As-on-Si substitutional center near the interface of SiO₂ with the polar basal planes of 4H-SiC, 2.5 Å into the amorphous SiO2 from interface 2, the C face, (000-1), of 4H-SiC against SiO2, at a site bonded to 1 C + 3 O by HISS (remark: one site in one model; the same calculation in HSE06 missed its lab check) => trap energy ET − EV for the 0/-1 transition, with EV of 4H-SiC 2.68 eV